crystal  symmetry  system  theory  work function [eV]
Al₇Ag₂Y₃  R-3m  (0001) facet, terminated by 3 Al, with Y beneath  r2SCAN meta-GGA  4.41
In₅Ru₄La₉  I4/mmm  (110) facet, In-terminated, with 2 Ru beneath  r2SCAN meta-GGA  3.57
Hf₃Sc₅N₈  R-3m  (10-11) facet, terminated by a half layer of Sc₂Hf₂, with 4 N beneath  r2SCAN meta-GGA  3.86
GaCoFe  I4mm  (101) facet, Co-terminated, with Ga beneath  r2SCAN meta-GGA  4.08
LaIrSi-type PtBaAs  -  (100) facet, As-terminated, with Ba beneath  r²SCAN+rVV10  3.27
Ta₅B₂P  I4/mcm  (101) facet, terminated by a half layer of P, with Ta beneath  r2SCAN meta-GGA  4.09
Ta₃TiC₄  Pm-3m  (100) facet, Ta₂C₂-terminated, with TiTaC₂ beneath  r2SCAN meta-GGA  3.53
MnGaSe3  Pnma  (001) surface, ending in Se over Se and Mn  r2SCAN meta-GGA  5.27
AuCu₄Y  F-43m  (110) facet, terminated by a half layer of Cu, with YCu₂Au beneath  r2SCAN meta-GGA  4.15
TaTi₇C₈  Fm-3m  (110) facet, Ti₄C₄-terminated, with Ti₃TaC₄ beneath  r2SCAN meta-GGA  3.92
LaCoSi3  I4mm  (001) surface, ending in Co over 2 Si  r2SCAN meta-GGA  4.46
ordered LaNiSb₀.₅As₀.₅  P-6m2  (10-11) facet, La-terminated, with Ni beneath  r2SCAN meta-GGA  2.25